First-principles data

- alpha-Al2O3 (space group R-3c), Hf on Al's site next to interstitial O, charge 0, spin 1/2, about C1 symmetry, nucleus: Al with 6 O at 1.83 to 2.03 Å, 1.91 Å from the atom with the most spin: hybrid DFT (HSE06) (remark: this charge is never the stable one; the isotropic part lacks core polarization) smallest-magnitude principal value of the ²⁷Al hyperfine tensor -10.2 MHz, intermediate-magnitude principal component of A(²⁷Al) -12.6 MHz, largest-magnitude principal value of the ²⁷Al hyperfine tensor -13.0 MHz
- wurtzite AlN (space group P63mc), Ge on Al's site next to interstitial N, charge -1, spin 1/2, about Cs symmetry, nucleus: Al with 4 N at 1.87 to 1.89 Å, 3.21 Å from the atom with the most spin, mean of 2 alike: hybrid DFT (HSE06) (remark: this charge is never the stable one; the isotropic part lacks core polarization) smallest-magnitude principal value of the ²⁷Al hyperfine tensor 6.65 MHz, intermediate-magnitude principal component of A(²⁷Al) 7.08 MHz, largest-magnitude principal value of the ²⁷Al hyperfine tensor 10.9 MHz